[r2SCAN+rVV10] rearranged fluorinated wurtzite ZnO(101̄0) with surface F, after HF adsorption to a coverage of 1.5 nm⁻², periodic surface cell, 1.34 nm² in area (remark: a rebuilt layer, which a real surface needn't reach): mean atoms-in-molecules (AIM) charge by Bader partitioning for added H with O coordination number 1 = 0.61 e, average H–O distance for added H with 1 bonded O neighbours = 0.969 Å
[DFT-LDA] rutile TiO₂, (111) epilayer at 50% of the pseudomorphic strain on RuO₂, SG C2/m (remark: not checked against measurements; its symmetry isn't settled): strain energy with respect to the stress-free structure = 7.8 meV per formula unit, average biaxial stress (+ tensile, − compressive) = -2.3 GPa, in-plane misfit strain from the basal lattice constant (tensile positive) = -1.33 %, c-parameter misfit strain imposed on the film plane (+ tensile, − compressive) = 2.71 %
[PBEsol on r2SCAN+rVV10 geometries] isolated slab with 6 metal-atom layers built from bulk non-polar Pbcn ZrO₂ in the (100) orientation, indexed with a = 5.0 Å, b = 5.6 Å, c = 5.2 Å, coverage of 1 H₂O per 29 Å² on each surface (remark: not checked against measurements; the Pbcn crystal isn't quite a minimum): relative energy (references: bulk monoclinic P21/c and free H₂O, 0 K) = 385.6 meV per cation
[r2SCAN + T-matrix and Boltzmann transport] bixbyite In₂O₃ (#206), magnesium interstitial, q = +2, no scattering by free electrons or holes (remark: this method missed its lab check on dopants that give free carriers; the defect's scattering is probably a little low): lattice thermal conductivity κ_L (300 K, 1e17 defects/cm³) = 13.4 W/m·K, phonon thermal conductivity at 300 K and a defect density of 1 × 10¹⁸ cm⁻³ = 13.4 W/m·K, lattice thermal conductivity κ_l (300 K, 1e19 defects/cm³) = 13.2 W/m·K, phonon thermal conductivity at 300 K and a defect density of 1 × 10²⁰ cm⁻³ = 11.5 W/m·K, phonon heat conductivity for 1 × 10²¹ defects per cubic centimeter at 300 K = 7.56 W/m·K
[scalar-relativistic ωB97M-V] N + Mn system (two neutral atoms in free space), lowest-lying state found, measured from the free-atom dissociation limit (remark: not checked against measurements): two-body interaction energy at 0.9 Å separation = 30.37 eV, two-body interaction energy at 1 Å separation = 15.95 eV, two-body interaction energy at 1.1 Å separation = 7.653 eV, two-body interaction energy at 1.2 Å separation = 2.912 eV, two-body interaction energy at 1.3 Å separation = 0.424 eV, two-body interaction energy at 1.4 Å separation = -0.673 eV
[PBE0-D3(BJ)//ωB97X-D3(BJ)] gas-phase EI fragmentation SiHFCl₂ + e⁻ → [SiHCl₂]⁺ + F + 2e⁻ (remark: not checked against measurements): thermochemical threshold at 0 K = 14.26 eV
[DFT (r2SCAN)] cubic AlRh (#221), suspended (110)-oriented film, 0.63 nm in thickness,, slab of 3 atomic layers, ordered H adlayer (8 atoms/nm²) on the top surface: H height above the topmost atom of the film = 1.01 Å, shortest H(ads)–Rh interatomic distance = 1.84 Å, shortest H(ads)–Al interatomic distance = 2.03 Å
[optB88-vdW//rev-vdW-DF2] the reaction MoOCl4* → MoCl4* + O* on Mo(321) (remark: the same calculation in rev-vdW-DF2 missed its lab check; it probably has a faster way to split; only an estimate, as no saddle converged; further bonds break past the saddle): E_TS − E_IS, with the adsorbed reactant as initial state = 0.26 eV, E_TS relative to the gas-phase reactant = -6.53 eV
[rev-vdW-DF2] Ni(111) with adsorbed CO and no other surface species or termination layer, molecular adsorbate, areal density 1.20 nm⁻²: shortest adsorbate–surface C–Ni distance = 1.94 Å
[transition-state theory on rev-vdW-DF2 with r2SCAN+rVV10's prefactor] a single Rh adatom on bare MgO(100) (remark: the same calculation in r2SCAN+rVV10 missed its lab check on barriers; only a scale, as the barrier is under 3 kT): per-path rate constant for hopping in the lowest-barrier direction at 400 °C = 7.4e+10 s⁻¹
[scalar-relativistic LDA] Ba + Hg system (two neutral atoms in free space), different orbitals for different spins, lowest state found (remark: unlike r2SCAN's): net number of unpaired electrons at 3 Å = 0.00
[ωB97M-V/SMD//B3LYP-D4] the aqueous cleavage of the Si-N bond of SiF-NH at a corner of the cage Si4(NH)6, whose other corners bear H (a cluster model of silicon nitride) by water, 3 further explicit waters, in pure water, associative path (remark: this method missed its lab check): complexation free energy at 25 °C (reactant complex minus separated reactants) = 14.7 kJ/mol, Gibbs activation energy ΔG‡ of TS1 measured from the separate reactants (3 H transfers with formation of the Si-O bond, 25 °C) = 76.7 kJ/mol, ΔG of the first intermediate (adduct) vs. separated reactants at 25 °C = -30.2 kJ/mol, G_rel of intermediate 2 (adduct, 25 °C, reference: reactants at infinite separation) = -29.3 kJ/mol, Gibbs energy at 25 °C of the second transition state, where the silicon–nitrogen bond breaks, referenced to infinitely separated reactants = -25.6 kJ/mol, Gibbs energy ΔG of the post-reactive complex relative to the reactants at infinite separation (25 °C) = -98.1 kJ/mol
[LAK on r2SCAN geometries] amorphous In-Zn oxide (In:Zn = 1:1), O atom (bonded to 3 In and 1 Zn; to 4 In without the defect; 2.44 Å from the defect) at an O vacancy holding two H (charge 0; as two H on metals; the missing O was bonded to 4 In; nearest metals In at 2.1 Å, In at 2.1 Å, In at 2.3 Å, In at 2.5 Å and In at 3.5 Å) (remark: such values missed their lab check; a learned potential made the glass; includes a lasting rearrangement of the glass): ¹⁷O C_Q = 2.44 MHz
[LDA + Kubo-Greenwood on PBEsol geometries] orthorhombic SiTi (#62), randomly distributed Ti vacancies, concentration 12% on the titanium sublattice, 6.2 per 100 sites overall, frozen ions, orientationally averaged (remark: not checked against measurements; may be somewhat high, as the method gives the perfect crystal a resistivity too; the host has few or slow carriers, so it may be off severalfold): ρ_0 = 181 micro-ohm cm, residual resistivity per unit defect concentration = 29 μΩ cm per % of sites
[transition-state theory on rev-vdW-DF2//r2SCAN+rVV10] methylated a-SiO₂ slab modeling SiOCH, bearing 2.8 Si-CH₃ groups and 1.4 OH groups per nm², reaction [C2H3O2]* + HfCl4 → Cl* + [C2H3O2]HfCl3 at a full inhibitor layer of acetic acid (bound by AcOH + OH* → C2H3O2* + H2O; 0.7 per nm²), surface cell area 1.45 nm², p = 10 Pa (remark: not checked against measurements; one patch of a glass that a learned potential made; the slab may have a lower form; with estimated vibrations): common logarithm of the net per-site reaction rate in s⁻¹ at 150 °C, competition from other reactions ignored = -6.2, common logarithm of the net per-site reaction rate in s⁻¹ at 250 °C, competition from other reactions ignored = -5.4, common logarithm of the net per-site reaction rate in s⁻¹ at 350 °C, competition from other reactions ignored = -4.7
[LAK on r2SCAN geometries] amorphous In-Ga-Zn oxide (In:Ga:Zn = 2:1:2), O atom (bonded to 1 In and 2 Zn; 3.94 Å from the defect) at an O vacancy (charge 0; the missing O was bonded to 1 In, 1 Ga and 1 Zn; nearest metals Ga at 1.5 Å, Zn at 1.6 Å, In at 2.2 Å, Zn at 3.3 Å and Zn at 3.4 Å) (remark: such values missed their lab check; a learned potential made the glass): ¹⁷O C_Q = 3.55 MHz
[PBEsol on r2SCAN geometries] tetragonal NTi₂ (#136), vacancy-mediated migration of silver, substitutional on the Ti site, paired with V_Ti (remark: the same calculation in r2SCAN missed its lab check): activation energy of diffusion at a fixed vacancy concentration = 1.73 eV
[DFT (PBEsol)] rock-salt CTi, substitutional boron on the carbon site neighboring a carbon-site vacancy, lowest-energy structure on the migration pathway (remark: a rival form or path lies close; not checked against measurements): relaxation volume ΔV_rel = 2.8 Å3
[DFT (r2SCAN)] Si-site Cl at the (113) twin boundary in the C54 phase of TiSi₂, substituted atom: Si, distance to boundary plane: 0.5 Å, area per solute: 0.72 nm², axis convention: a < b < c (remark: not checked against measurements): segregation energy relative to a substitutional site in bulk TiSi₂ (negative = favorable segregation) = -0.41 eV
[PBEsol (partly with r2SCAN force constants) + T-matrix and Boltzmann transport] GaN, substitutional calcium on the gallium site, defects of charge -1 at 1×10²⁰ cm⁻³, 300 K, single-mode relaxation time approximation, no scattering by free electrons or holes (remark: the same calculation in r2SCAN missed its lab check on dopants that give free carriers; the defect's scattering is probably a little low): 50% accumulation frequency of the lattice thermal conductivity = 2.5 THz, mean free path below which phonons carry 50% of the heat = 330 nm
[r2SCAN+rVV10] a free-standing (100) film of 6 cation layers cut from monoclinic (P21/c) Hf0.5Zr0.5O2, Hf and Zr in alternate planes, with 1 × (O added as a peroxide) on each face per 27 Å² cell (remark: not checked against measurements): mean bond length in cation plane 1 from the higher-E_vac surface = 2.101 Å, mean bond length in cation plane 2 from the higher-E_vac surface = 2.130 Å, mean bond length in cation plane 3 from the higher-E_vac surface = 2.135 Å, mean bond length in cation plane 4 from the higher-E_vac surface = 2.134 Å, mean bond length in cation plane 5 from the higher-E_vac surface = 2.130 Å, mean bond length in cation plane 6 from the higher-E_vac surface = 2.121 Å
[r2SCAN ΔSCF on r2SCAN+rVV10 geometries] Si(100)-(2×1):H with H–Si–Si–H dimers, Si atom (in F2Si; bonded to 2 F, and to 2 Si of the surface) of reacted SiF2 (inserted into a surface Si-Si bond), adsorption density 0.85 nm⁻² (remark: not checked against measurements; other products may be lower): Si 2p3/2 binding energy shift relative to Si bonded to 2 F in gas-phase SiF₂ = -3.92 eV, initial-state contribution to the silicon 2p3/2 chemical shift from silicon with 2 bonded fluorine neighbours in SiF₂ vapour = -0.38 eV, final-state component ΔE_final of the Si 2p3/2 shift from Si bonded to 2 F in SiF₂ gas = -3.54 eV
[r2SCAN+rVV10] wurtzite Al0.75Sc0.25N with B on 8.33% of the cation sites, (0001) film at -1% biaxial strain, one quasi-random Al32Sc12B4N48 cell: mass density = 3.357 g/cm3, effective polar phonon frequency perpendicular to the c axis = 609 1/cm, effective polar phonon frequency parallel to c = 553 1/cm
[rev-vdW-DF2] substitutional O at the Ti site 0.2 Å below the Si/Ti-terminated Ti₅Si₃(0001) surface, oxygen relaxes away from the ideal site (remark: this method missed its lab check on pure metals; reference state: metastable, as the impurity lies lower away from the site): E_segr from a like site at 5.1 Å depth to this site (negative if exothermic) = -1.69 eV
[ωB97M-V//ωB97X-D3(BJ)] gaseous VMe2, name: dimethylvanadium: energy of the rearranged cation relative to the cation at the neutral geometry = -1.25 eV, energy change on structural relaxation of the anion after vertical electron attachment = -0.14 eV
[HSE06 (partly with r2SCAN force constants) + T-matrix and Boltzmann transport] 4H-CSi, substitutional zinc on the carbon site, 4H phase, C h-site, charge q = 0, 2 unpaired spins, isotropic average (remark: the same calculation in r2SCAN missed its lab check; leaves out scattering by the defect's spin or reorientation; may not be converged in the phonon mesh; from a small supercell, whose images affect the defect strongly): lattice thermal conductivity κ_L (300 K, 1e17 defects/cm³) = 465 W/m·K, phonon thermal conductivity at 300 K and a defect density of 1 × 10¹⁸ cm⁻³ = 424 W/m·K, lattice thermal conductivity κ_l (300 K, 1e19 defects/cm³) = 297 W/m·K, phonon thermal conductivity at 300 K and a defect density of 1 × 10²⁰ cm⁻³ = 138 W/m·K
[ωB97M-V/C-PCM//B3LYP-D4] aqueous cleavage of the Si-O bond of Si(CH3)(OH)2-OSiH3 (a cluster model of a low-k organosilicate) by HO2⁻ (keeping its O-O bond), 1 M etchant, 3 more waters treated explicitly, associative channel (remark: this method missed its lab check; the change with temperature is unreliable): log10(k_Eyring/s⁻¹) per bond at 80 °C with 1 mol/L etchant = 3.7
[rev-vdW-DF2 on r2SCAN+rVV10 geometries] single Na adatom on free-standing monolayer h-BN with an H-terminated six-atom ring vacancy (6 rim atoms, one H each) (remark: the same calculation in r2SCAN+rVV10 missed its lab check): E_sheet + E_free atom − E_sheet+atom at the most stable site = 0.16 eV, penetration transition-state energy vs. free atom = 1.01 eV, relative energy of the deepest site (zero: adatom on pristine sheet) = -0.01 eV, ΔE_TS for passing through the sheet (ref. adatom on pristine sheet) = 1.16 eV
[DFT (PBEsol)] a W vacancy in a stack of orthorhombic Hf0.5Zr0.5O2 between W(001) electrodes with 6.0 more O per nm², in the electrode's outer plane at interface 1, at a site bonded to 2 O + 6 W, 7.5×10¹³ per cm² (remark: one site in one model; includes another atom's leaving its site; includes a wider rearrangement of the stack; another form of the defect shifts it differently; only its sign was checked against measurements): Δφ_bn (positive if EWF rises) = -0.18 eV
[DFT (r2SCAN)] non-crystalline Ga-Zn oxide of metal composition Ga:Zn = 1:1, Zn atom (bonded to 4 O at 1.95 to 2.08 Å) (the lower in coupling of 2 such), defect-free quenched configuration #2 (remark: such values missed their lab check; a learned potential made the glass; the sign means little, as η is near 1): ⁶⁷Zn quadrupolar coupling constant C_Q = -21.9 MHz, asymmetry η_Q of the quadrupole coupling tensor = 0.97
[binary-encounter-Bethe (BEB) theory on Hartree-Fock orbitals with an ωB97M-V threshold] gaseous Sn(vinyl)2, name: divinyltin (remark: not checked against measurements): σ_ion (total, electron impact, 70 eV) = 14.3 Å², σ_ion (total, electron impact, 100 eV) = 13.5 Å², σ_ion (total, electron impact, 200 eV) = 10.2 Å², σ_ion (total, electron impact, 500 eV) = 5.79 Å², σ_ion (total, electron impact, 1000 eV) = 3.46 Å²
[r2SCAN with spin–orbit coupling] orthorhombic Ni₅P₃Sr (#63), r2SCAN-optimized geometry with lattice parameters a < c < b: product of bulk resistivity and electron mean free path for current along a, with constant mean free path = 15.2 ×10⁻¹⁶ Ω m², (ρ₀λ)_b, constant mean free path = 29.6 ×10⁻¹⁶ Ω m², (ρ₀λ)_c, constant mean free path = 24.8 ×10⁻¹⁶ Ω m², ρ×λ figure of merit (constant mean free path, from the isotropic average of the conductivity tensor) = 21.4 ×10⁻¹⁶ Ω m²